We ran ωB97X-D3(BJ) on the TiI4 + HBr → TiBrI3 + HI TS (protolysis, gas phase) (on the S = 0 spin surface) and found that its absolute frequency of the imaginary mode is 562 cm⁻¹ and its total Hirshfeld charge of the reactant 1 fragment is 0.00 e.
We ran ωB97X-D3(BJ) on the transition state for the gas-phase silylation reaction HfF4 + SiHCl3 → Hf(SiCl3)F3 + HF (on the S = 0 spin surface) and found that its absolute frequency of the imaginary mode is 264 cm⁻¹, its Hf–Cl bond length (additional bond between the reactants) is 2.73 Å, its bond order (Mayer) of the additional Hf···Cl bonding interaction between the reactants is 0.34 and its total Hirshfeld charge of the reactant 1 fragment is -0.11 e.
We ran ωB97X-D3(BJ) on the transition state of the gas-phase oxidative addition Rh(Me-amd)(CO)2 + N2H4 → Rh(Me-amd)(NH2)2(CO)2 (singlet path; Me-amd: N,N'-dimethylacetamidinate) (remark: spin-contaminated) and found that its absolute frequency of the imaginary mode is 685 cm⁻¹, its total Hirshfeld charge of the reactant 1 fragment is 0.05 e and its magnitude of the fragment spin population of reactant 1 is 0.33.
We ran ωB97X-D3(BJ) on the transition state of the gas-phase protolysis Ir(hfac)(CO)2 + N2H4 → Ir(NH2NH)(CO)2 + Hhfac (singlet path, step 1 of 2; Hhfac: hexafluoroacetylacetone (enol), hfac: hexafluoroacetylacetonate) and found that its absolute frequency of the imaginary mode is 66 cm⁻¹ and its total Hirshfeld charge of the reactant 1 fragment is -0.44 e.